Compound	Symmetry	Theory	Remark	Highest-frequency Γ mode without LO–TO splitting [cm^-1]
orthorhombic AlZnON	Pca21	r2SCANh	without LO-TO splitting	773
trigonal potassium indium double tungstate	P-3m1	DFT (r2SCAN)	without LO-TO splitting	1018
triclinic Al7O23P5	P1	DFT (r2SCAN)	without LO-TO splitting	1280
orthorhombic calcium metatantalate	Pmn21	r2SCANh	without LO-TO splitting	960
triclinic K3As4OBr2Cl4F7	P1	hybrid DFT (HSE06)	without LO-TO splitting	808
trigonal SrSiTeO6	P312	DFT (r2SCAN)	without LO-TO splitting	759
monoclinic TiGaMgN3	Cc	DFT (r2SCAN)	without LO-TO splitting	765
tetragonal AlBeBS4	I-4	DFT (r2SCAN)	without LO-TO splitting	657